NiPW [P-62m] (r2SCAN structure) was studied in r2SCAN+SOC, where its average carrier speed at the Fermi level equals 2.50 ×10⁵ m/s.
Li2Sr3 [P4_2/mnm] (r2SCAN structure) was studied in LAK (remark: the structure isn't fully relaxed), where its average carrier speed at the Fermi level equals 3.94 ×10⁵ m/s.
B2Nb2Os [P4/mnc] (r2SCAN structure) was studied in r2SCAN meta-GGA, where its average carrier speed at the Fermi level equals 3.24 ×10⁵ m/s.
δ-zirconium dihydride (r2SCAN structure) was studied in HSE06 hybrid DFT (remark: the lattice has imaginary phonons at 295 K in one or more functionals), where its average carrier speed at the Fermi level equals 3.38 ×10⁵ m/s.
Within GGA-PBEsol, RhZn [Pm-3m] (r2SCAN structure) is found to have an average carrier speed at the Fermi level of 7.43 ×10⁵ m/s.
GeHfPd [P2_1/m] (r2SCAN structure, axes b < a < c) was studied in GGA-PBEsol, where its average carrier speed at the Fermi level equals 3.00 ×10⁵ m/s.
P4Zr7 [C2/m] (r2SCAN structure, axes b < c < a) was studied in r2SCAN meta-GGA, where its average carrier speed at the Fermi level equals 2.64 ×10⁵ m/s.
Pd5CdP [P4/mmm] (r2SCAN structure) was studied in r2SCAN meta-GGA, where its average carrier speed at the Fermi level equals 6.75 ×10⁵ m/s.